Computed values

4H-SiC(000-1), with one H on each top C atom, etch step (*Si)3CH + HCl(g) → (*Si)3CCl + H2(g) (HCl replacing H), 0.98 nm² cell / r2SCAN+rVV10 (remark: on the hexagonally stacked one of this polytype's two terraces) / length of the new C-Cl bond in the product 1.84 Å